First-principles data

amorphous Ga-Zn oxide (Ga:Zn = 5:1), O atom (bonded to 2 Ga and 1 Zn at 1.83 to 2.01 Å), defect-free, quenched sample 8
functional: r2SCAN
remark: such values missed their lab check; a learned potential made the glass
¹⁷O quadrupolar coupling constant C_Q: 2.98 MHz
η (EFG): 0.89

indium zinc oxide (amorphous, 5 In per 1 Zn), O atom (bonded to 4 In; 3.62 Å from the defect) at interstitial H (charge -1; as a hydroxyl; nearest metals Zn at 2.5 Å, Zn at 2.7 Å, In at 2.8 Å, In at 2.8 Å and In at 2.9 Å)
functional: r2SCAN
remark: such values missed their lab check; a learned potential made the glass; it may ionize in a larger cell; metals trap two of the electrons, and in HSE06 such forms are almost never as stable as charge +1
¹⁷O quadrupolar coupling constant C_Q: -1.58 MHz
η (EFG): 0.53

gallium zinc oxide (amorphous, 2 Ga per 1 Zn), O atom (bonded to 3 Ga; 3.03 Å from the defect) at interstitial H (charge +1; as a hydroxyl; nearest metals Ga at 2.3 Å, Zn at 2.5 Å, Zn at 2.5 Å, Ga at 2.9 Å and Ga at 3.1 Å)
functional: LAK on r2SCAN geometries
remark: such values missed their lab check; a learned potential made the glass
¹⁷O quadrupolar coupling constant C_Q: 4.84 MHz

amorphous mixed oxide of indium, gallium and zinc in the atomic proportions 3:2:1, O atom (bonded to 2 In, 1 Ga and 1 Zn at 2.01 to 2.19 Å), no defects, quench #5
functional: r2SCAN
remark: such values missed their lab check; a learned potential made the glass
¹⁷O quadrupolar coupling constant C_Q: -2.90 MHz
η (EFG): 0.48

amorphous In-Ga oxide (In:Ga = 1:5), O atom (bonded to 3 Ga; 3.37 Å from the defect) at interstitial H (charge +1; as a hydroxyl; nearest metals Ga at 2.4 Å, Ga at 2.5 Å, Ga at 2.6 Å, Ga at 3.0 Å and Ga at 3.4 Å)
functional: HSE06 on r2SCAN geometries
remark: such values missed their lab check; a learned potential made the glass
¹⁷O quadrupolar coupling constant C_Q: 4.91 MHz

amorphous mixed oxide of indium, gallium and zinc in the atomic proportions 2:1:2, O atom (bonded to 4 Zn; 3.50 Å from the defect) at an O vacancy holding one H (charge +1; as H on metal; the missing O was bonded to 1 Ga and 3 Zn; nearest metals Zn at 2.0 Å, Zn at 2.2 Å, Ga at 2.3 Å, Zn at 2.7 Å and Zn at 3.3 Å)
functional: HSE06 on r2SCAN geometries
remark: such values missed their lab check; a learned potential made the glass
¹⁷O quadrupolar coupling constant C_Q: -2.04 MHz

indium gallium oxide (amorphous, 1 In per 2 Ga), O atom (bonded to 1 In and 2 Ga; to 2 In and 2 Ga without the defect; 3.20 Å from the defect) at an O vacancy holding two H (charge 0; as two H on metals; the missing O was bonded to 2 In and 1 Ga; nearest metals Ga at 1.9 Å, Ga at 2.7 Å, In at 2.9 Å, Ga at 3.2 Å and In at 3.3 Å)
functional: r2SCAN
remark: such values missed their lab check; a learned potential made the glass
¹⁷O quadrupolar coupling constant C_Q: 4.15 MHz
η (EFG): 0.40

amorphous mixed oxide of indium, gallium and zinc in the atomic proportions 5:1:3, O atom (bonded to 2 In and 2 Zn; 2.55 Å from the defect) (the higher in coupling of 2 such) at an O vacancy with one H 3.0 Å away (charge -1; as H on metal; the missing O was bonded to 1 Ga and 2 Zn; the metals nearest to the vacant site are Ga at 1.6 Å, Zn at 1.7 Å, Zn at 2.0 Å, Zn at 3.0 Å and Zn at 3.2 Å)
functional: HSE06 on r2SCAN geometries
remark: such values missed their lab check; a learned potential made the glass; it may ionize in a larger cell; metals trap two of the electrons, and in HSE06 such forms are almost never as stable as charge +1
¹⁷O quadrupolar coupling constant C_Q: 2.69 MHz